Computed values

- a-In–Ga–Zn–O with cation ratio In:Ga:Zn = 1:4:1, O atom (of a hydroxyl; neighbours Ga at 1.93 Å (which has 4 O), In at 2.21 Å (5 O); H at 0.974 Å; 0.97 Å from the defect) at interstitial H (charge +1; as a hydroxyl; nearest metals Ga at 2.4 Å, Ga at 2.6 Å, In at 2.6 Å, Zn at 2.8 Å and In at 3.3 Å), broadened by 1 eV, energy scale aligned to the experimental peak of ZnO: LAK with a full core hole on r2SCAN geometries (remark: such values missed their lab check; a learned potential made the glass; includes a lasting rearrangement of the glass) onset energy of the oxygen K-edge NEXAFS spectrum at the 0.25 Mb level 533.66 eV, intensity-weighted mean energy of the O K-edge absorption (528–548 eV) 539.26 eV, O K-edge XAS peak position (only peak) 535.7 eV
- a-InGaZnO4 at a low density of 4.75 g/cm³, O atom (neighbours Ga at 1.83 Å (which has 4 O), Zn at 2.00 Å (4 O), In at 2.06 Å (5 O)), sample 7, generated by quenching, no defect introduced, smeared by 1 eV, energy axis anchored to the peak position measured for ZnO: r2SCAN with a full core hole (remark: such values missed their lab check; a learned potential made the glass) onset energy of the oxygen K-edge NEXAFS spectrum at the 0.25 Mb level 531.98 eV, intensity-weighted mean energy of the O K-edge absorption (528–548 eV) 538.42 eV, location of the 1st of 4 maxima in the O K-edge absorption cross-section 535.2 eV, hν at the 2nd of 4 O K-edge absorption maxima 537.7 eV, energy of the 3rd of 4 absorption maxima at the oxygen K edge 544.5 eV, energy of the 4th of 4 peaks in the oxygen K-edge X-ray absorption spectrum 547.1 eV
- amorphous indium-gallium oxide (2:1 In:Ga), O atom (neighbours Ga at 1.89 Å (which has 4 O), In at 2.11 Å (5 O), In at 2.21 Å (6 O), In at 2.41 Å (6 O)), sample 3, generated by quenching, no defect introduced, smeared by 1 eV, energy axis anchored to the peak position measured for ZnO: r2SCAN with a full core hole (remark: such values missed their lab check; a learned potential made the glass) onset energy of the oxygen K-edge NEXAFS spectrum at the 0.25 Mb level 531.41 eV, intensity-weighted mean energy of the O K-edge absorption (528–548 eV) 538.64 eV, location of the 1st of 3 maxima in the O K-edge absorption cross-section 533.5 eV, hν at the 2nd of 3 O K-edge absorption maxima 535.9 eV, energy of the 3rd of 3 absorption maxima at the oxygen K edge 539.1 eV
- amorphous In-Zn oxide (In:Zn = 5:1), O atom (neighbours In at 2.10 Å (which has 6 O), In at 2.19 Å (5 O), In at 2.21 Å (5 O), In at 2.27 Å (6 O)), defect-free, quenched sample 7, 1 eV broadening, energy scale calibrated to ZnO's measured peak: LAK with a full core hole on r2SCAN geometries (remark: such values missed their lab check; a learned potential made the glass) onset energy of the oxygen K-edge NEXAFS spectrum at the 0.25 Mb level 531.35 eV, intensity-weighted mean energy of the O K-edge absorption (528–548 eV) 538.63 eV, location of the 1st of 4 maxima in the O K-edge absorption cross-section 532.7 eV, hν at the 2nd of 4 O K-edge absorption maxima 537.4 eV, energy of the 3rd of 4 absorption maxima at the oxygen K edge 540.1 eV, energy of the 4th of 4 peaks in the oxygen K-edge X-ray absorption spectrum 543.5 eV